Calculated properties

[HSE] Ca2HoTaO6 [P21/c]: density = 6.67 g/cm³, energy above competing phases = 1 meV/atom
[r²SCAN] monoclinic Sc3CO2 [No. 12]: density = 4.27 g/cm³, energy above competing phases = 15 meV/atom, cohesive energy = 6.77 eV/atom, states at Fermi level = 0.23 per eV per atom
[r²SCAN] cubic CuSc27N26 [No. 225], spin polarisation off: density = 4.36 g/cm³, cohesive energy = 6.44 eV/atom, states at Fermi level = 0.13 per eV per atom
[r²SCAN] orthorhombic La3Rh3Si2 [No. 62]: density = 7.46 g/cm³, energy above competing phases = 3 meV/atom, cohesive energy = 5.67 eV/atom, states at Fermi level = 0.56 per eV per atom
[r²SCAN] monoclinic BiAlWO6 [No. 14]: density = 7.90 g/cm³, energy above competing phases = 61 meV/atom, cohesive energy = 5.73 eV/atom
[r²SCAN+rVV10] rhombohedral K8H3O [No. 166]: density = 1.31 g/cm³, energy above competing phases = 53 meV/atom, cohesive energy = 1.86 eV/atom, states at Fermi level = 0.26 per eV per atom
[r²SCAN+D4] triclinic La12H(NH)(NH2)3As10 [No. 1]: density = 5.59 g/cm³, energy above competing phases = 27 meV/atom
[r²SCAN] tetragonal Dy2ScSi2 [No. 127]: density = 6.41 g/cm³, energy above competing phases = -14 meV/atom, states at Fermi level = 0.52 per eV per atom
[r²SCAN] orthorhombic Ti11B10 [No. 65]: density = 4.60 g/cm³, energy above competing phases = 17 meV/atom, cohesive energy = 6.23 eV/atom, states at Fermi level = 0.55 per eV per atom
[r²SCAN+rVV10] tetragonal Rb2InI3F2 [No. 123]: density = 4.53 g/cm³, energy above competing phases = 54 meV/atom, cohesive energy = 3.16 eV/atom
[r²SCAN] tetragonal ordered Ta0.75Nb0.25Re [No. 139]: density = 17.68 g/cm³, energy above competing phases = 1 meV/atom, cohesive energy = 8.03 eV/atom, states at Fermi level = 0.21 per eV per atom
[r²SCAN+U] monoclinic La23GdCu7AuO48 [No. 8]: density = 6.64 g/cm³, energy above competing phases = 13 meV/atom
[r²SCAN+U] monoclinic Sc9W4O26 [No. 12]: density = 5.65 g/cm³, energy above competing phases = 52 meV/atom
[r²SCAN] α-lithium aluminate [No. 166]: density = 3.43 g/cm³, energy above competing phases = -86 meV/atom, cohesive energy = 5.68 eV/atom [expt.: density = 3.4 g/cm³ (α, theoretical density)]
[r²SCAN+rVV10] tetragonal AgAl3Sb2Te2 [No. 115]: density = 4.80 g/cm³, cohesive energy = 3.43 eV/atom
[r²SCAN] Mg3Pt3Au2B [Pmc21]: density = 12.59 g/cm³, energy above competing phases = 42 meV/atom, cohesive energy = 4.52 eV/atom, states at Fermi level = 0.30 per eV per atom
[r²SCAN] monoclinic Hg13Se2 [No. 12]: density = 11.32 g/cm³, energy above competing phases = 68 meV/atom, cohesive energy = 0.74 eV/atom, states at Fermi level = 0.28 per eV per atom
[r²SCAN+rVV10] rhombohedral Rb4Bi2Si2O7(CO3)2 [No. 148]: density = 4.79 g/cm³, cohesive energy = 5.14 eV/atom
[r²SCAN] monoclinic Sr7Si21N32 [No. 8]: density = 3.78 g/cm³, energy above competing phases = 26 meV/atom, cohesive energy = 5.74 eV/atom
[r²SCAN] triclinic Na13Nb4O17 [No. 2]: density = 3.81 g/cm³, energy above competing phases = 22 meV/atom
[r²SCAN] Ba4Sr2Hf4Nb4O19 [I4/mmm]: density = 7.41 g/cm³, energy above competing phases = 37 meV/atom, cohesive energy = 6.81 eV/atom, states at Fermi level = 0.08 per eV per atom
[r²SCAN] ZrTaC2 [Fd-3m]: density = 10.26 g/cm³, energy above competing phases = -18 meV/atom, cohesive energy = 8.12 eV/atom, states at Fermi level = 0.27 per eV per atom
[r²SCAN] orthorhombic Mn2Fe3Si3 [No. 63]: density = 6.31 g/cm³, energy above competing phases = 3 meV/atom, cohesive energy = 4.64 eV/atom, states at Fermi level = 0.46 per eV per atom
[r²SCAN] monoclinic PdGa5Al3O14 [No. 8]: density = 5.26 g/cm³, cohesive energy = 5.26 eV/atom